Computed values

formula  symmetry  theory  result
Y₂Al₃Ge₂  C2/m  r2SCAN  second-order elastic constant C46 0.0 GPa
C₆H₄BO₂Br  C2/c  r2SCAN+rVV10  second-order elastic constant C44 1.7 GPa; second-order elastic constant C55 3.5 GPa; second-order elastic constant C66 1.0 GPa; second-order elastic constant C15 -0.2 GPa; second-order elastic constant C25 0.0 GPa; second-order elastic constant C35 -1.4 GPa
Zr₂Mn₂Si₂C  C2/m  r2SCAN  second-order elastic constant C11 298 GPa; second-order elastic constant C12 106 GPa; second-order elastic constant C13 51.8 GPa; second-order elastic constant C22 281 GPa; second-order elastic constant C23 133 GPa; second-order elastic constant C33 282 GPa
Tutton salt Tl₂Ni(SeO₄)₂·6H₂O  -  r2SCAN+U  second-order elastic constant C46 0.8 GPa
La5PtSe4  I4/mmm  r2SCAN+rVV10  second-order elastic constant C11 115 GPa; second-order elastic constant C12 75.7 GPa; second-order elastic constant C13 35.1 GPa; second-order elastic constant C33 158 GPa; second-order elastic constant C44 22.3 GPa; second-order elastic constant C66 72.7 GPa
ordered Ba₀.₅Ca₀.₅Ga  P4/mmm  r2SCAN  second-order elastic constant C11 47.2 GPa; second-order elastic constant C12 30.5 GPa; second-order elastic constant C13 20.7 GPa; second-order elastic constant C33 72.4 GPa; second-order elastic constant C44 26.0 GPa; second-order elastic constant C66 37.6 GPa
Ca2InBi6  C2/m  r2SCAN+rVV10  second-order elastic constant C11 47.5 GPa; second-order elastic constant C12 22.5 GPa; second-order elastic constant C13 26.9 GPa; second-order elastic constant C22 64.7 GPa; second-order elastic constant C23 39.4 GPa; second-order elastic constant C33 68.3 GPa
NbVGaC  P-3m1  r2SCAN  second-order elastic constant C11 304 GPa; second-order elastic constant C12 71.1 GPa; second-order elastic constant C13 153 GPa; second-order elastic constant C33 282 GPa; second-order elastic constant C44 142 GPa; second-order elastic constant C14 -9.7 GPa
La₃Al₄Sn₂  C2/m  r2SCAN  second-order elastic constant C44 50.5 GPa; second-order elastic constant C55 40.5 GPa; second-order elastic constant C66 55.0 GPa; second-order elastic constant C15 -16.8 GPa; second-order elastic constant C25 -4.1 GPa; second-order elastic constant C35 -15.0 GPa
C12H7BrN2O2S  P-1  r2SCAN+rVV10  second-order elastic constant C44 7.6 GPa; second-order elastic constant C55 6.1 GPa; second-order elastic constant C66 6.4 GPa; second-order elastic constant C14 -1.3 GPa; second-order elastic constant C15 -2.4 GPa; second-order elastic constant C16 3.7 GPa
Ba₂Ag₂Ga  C2/m  r2SCAN  second-order elastic constant C46 0.0 GPa
Sc₄PdIn₃  P4/mmm  r2SCAN  second-order elastic constant C11 105 GPa; second-order elastic constant C12 60.8 GPa; second-order elastic constant C13 67.8 GPa; second-order elastic constant C33 100 GPa; second-order elastic constant C44 56.0 GPa; second-order elastic constant C66 48.2 GPa
C₁₄H₉BrN₂  P2₁  r2SCAN+rVV10  second-order elastic constant C46 4.8 GPa
Ce₂Zr₂O₇  Fd-3m  r2SCAN+U  second-order elastic constant C11 284 GPa; second-order elastic constant C12 113 GPa; second-order elastic constant C44 78.3 GPa
MnFe₇  I4/mmm  r2SCAN  second-order elastic constant C11 275 GPa; second-order elastic constant C12 57.4 GPa; second-order elastic constant C13 137 GPa; second-order elastic constant C33 212 GPa; second-order elastic constant C44 111 GPa; second-order elastic constant C66 39.6 GPa
alpha-MnB₂O₄  -  r2SCAN+U  second-order elastic constant C44 109 GPa; second-order elastic constant C55 108 GPa; second-order elastic constant C66 100 GPa; second-order elastic constant C15 14.8 GPa; second-order elastic constant C25 -9.5 GPa; second-order elastic constant C35 11.2 GPa